francium ruthenium fluoride (FrRuF6) (R-3m)
functional: r2SCAN meta-GGA
lowest optical phonon at the zone centre (negative if imaginary): -33.80 cm⁻¹

PtCuAl2 (I4/mmm)
functional: vdW-DF2
lowest optical phonon at the zone centre (negative if imaginary): 63.81 cm⁻¹

Cd2ZnS3 (P63mc)
functional: r2SCAN meta-GGA
lowest optical phonon at the zone centre (negative if imaginary): 26.82 cm⁻¹

In4GaAs2Bi3 (R3m)
functional: PET-OMat-S (machine-learned potential)
remark: metallic, and in good metals electrons carry most of the heat; the lattice part leaves out scattering by electrons, so may be too high
lowest optical phonon at the zone centre (negative if imaginary): 18.14 cm⁻¹
mean lattice thermal conductivity at 300 K: 1.554 W/(m K)
lattice thermal conductivity across the c axis at 300 K: 1.825 W/(m K)
lattice thermal conductivity along the c axis at 300 K: 1.013 W/(m K)
mean lattice thermal conductivity at 300 K with a single isotope of each element: 1.556 W/(m K)

hexagonal cadmium telluride, +1% axial strain in the [0001] direction
functional: r2SCAN meta-GGA
lowest optical phonon at the zone centre (negative if imaginary): 28.99 cm⁻¹

cadmium mercury zinc sulfide (Cd3HgZn3S7) (R3m)
functional: Stillinger-Weber (force field)
lowest optical phonon at the zone centre (negative if imaginary): 32.81 cm⁻¹

intermetallic Zr2VAl3 (R-3m), -2.4% axial strain in the [0001] direction
functional: r2SCAN meta-GGA
lowest optical phonon at the zone centre (negative if imaginary): 143.1 cm⁻¹

Be5Cu (F-43m)
functional: HSE06 hybrid DFT
lowest optical phonon at the zone centre (negative if imaginary): 245.7 cm⁻¹

ordered BaCdSi0.25Ge0.75 (I4mm)
functional: DFT (PBEsol)
lowest optical phonon at the zone centre (negative if imaginary): 58.79 cm⁻¹

D03 Mn3Ga (Fm-3m)
functional: DFT-LDA
remark: not the ground state; doubtful
lowest optical phonon at the zone centre (negative if imaginary): 86.50 cm⁻¹

PoTeSe4 (P2/m)
functional: DFT-LDA
lowest optical phonon at the zone centre (negative if imaginary): 20.21 cm⁻¹

intermetallic NbRh3 (Pm-3m), -2% biaxial strain parallel to (111)
functional: r2SCAN meta-GGA
lowest optical phonon at the zone centre (negative if imaginary): 142.5 cm⁻¹